DFT results

Cu2GeSb2 (I-42d, No. 122) / PBEsol / ΔE_f: 0.31 eV/atom
CuSrSeF (P4/nmm, No. 129), +1.5% (001) biaxial strain, out-of-plane dimension fixed / PBEsol / median optical transition energy E_med: 4.981 eV / energy difference ΔE with respect to the unstrained lattice: 3.460 meV atom⁻¹ / mean biaxial stress (tension positive): 2.280 GPa
CuMn3 (Pmmn, No. 59), -1.5% uniaxial deformation along [001] / r²SCAN (remark: doubtful) / density of states N(E) averaged over approximately E_F ± 0.2 eV: 0.766 states/eV per atom / spin polarisation near the Fermi level: -35.41 % / largest single-site spin moment (m_max): 2.870 μ_B
CdAg2SiS3Te (Pc, No. 7) / PET-OMat-S (machine-learned potential) / average volume per atom: 25.5 A^3/atom